intermetallic AuCu6Sn5 [P-6m2, hexagonal] was studied in MS0, where its density of states within about 0.4 eV of the Fermi energy equals 0.359 states/eV per atom.

intermetallic BaAu(100) [Pnma, orthorhombic] (8.3 Å thick) was studied in hybrid DFT (HSE06) (remark: doubtful: it includes the strain energy of another functional's geometry), where its specific surface energy equals 0.51 J m-2.

A neutral Ga vacancy in Pd4CuGaAs [P4/mmm] (28-atom cell) was studied in DFT (r2SCAN), where its density of states within about 0.4 eV of the Fermi energy equals 0.270 states/eV per atom.

Within DFT (r2SCAN), magnesium niobium carbide (MgNb2C) [Cm, monoclinic] is found to have a lattice constant a of 5.445 Å, a b-axis lattice constant of 3.144 Å, a c of 7.705 Å, a crystallographic density Dx of 5.754 g/cm3, an average nearest-neighbor distance ⟨dNN⟩ of 2.412 Å and a Mg–neighbour distance averaged over the 12 closest atoms of 3.133 Å.

Within r2SCAN+rVV10, cubic Laves phase NbCo2 is found to have a density of states within about 0.4 eV of the Fermi energy of 1.418 states/eV per atom.

Within DFT (PBEsol), intermetallic Nb2Ru3In [P4/mmm, tetragonal] is found to have a density of states within about 0.4 eV of the Fermi energy of 0.875 states/eV per atom.

intermetallic Ti2PtNi2(100) [P4/mbm, tetragonal] (6.7 Å thick) was studied in DFT-LDA, where its density of states within about 0.2 eV of the Fermi energy equals 0.895 states/eV per atom.

Within DFT-LDA, Ga2Al2NP3(010) [Cm, monoclinic] (7.3 Å thick) is found to have an EA of 4.13 eV.

Within DFT (PBEsol), a (010)-oriented film of intermetallic La5RuSn2 (film thickness ~12 Å, plane indexed on the ordered lattice) is found to have an E_vac − EF of 2.93 eV.

Within r2SCAN+SOC, Hf_Ca in intermetallic Ba3CaAu [R-3m, rhombohedral] (site fraction 1/7) is found to have a density of states within about 0.4 eV of the Fermi energy of 1.351 states/eV per atom.

Within DFT (PBEsol), intermetallic CrCo3(111) [Pm-3m, cubic] (6.0 Å thick) (remark: doubtful) is found to have a specific surface energy of 2.83 J m-2.

A (100)-oriented surface of potassium silver selenide (KAgSe) [P4/nmm, tetragonal] (8.9 Å thick) was studied in hybrid DFT (HSE06), where its average nearest-neighbor distance ⟨dNN⟩ equals 2.859 Å, its distance between the top and bottom atomic planes of the slab equals 6.951 Å and its minimum nearest-neighbour distance equals 2.613 Å.

Within DFT (r2SCAN), V_K (q = 0) (site 2 of 2) in K4RuN6O12 [R-3, rhombohedral] (pure-element reservoirs, 46-atom supercell) is found to have a formation energy of 4.73 eV.

intermetallic TiV(001) [P4/nmm, tetragonal] (6.4 Å thick) was studied in DFT (r2SCAN), where its specific surface energy equals 1.48 J m-2.

Al_Si (4-fold site) in magnesium lanthanum zinc silicide (MgLa2Zn4Si3) [C222, orthorhombic] (site fraction 1/9) was studied in DFT (r2SCAN), where its density of states within about 0.4 eV of the Fermi energy equals 0.263 states/eV per atom.

Cs2SnBrI3(100) [Immm, orthorhombic] (8.6 Å thick) was studied in DFT (r2SCAN) (remark: doubtful: the k-mesh, or the interpolation on it, may be too coarse), where its specific surface energy equals 0.11 J m-2.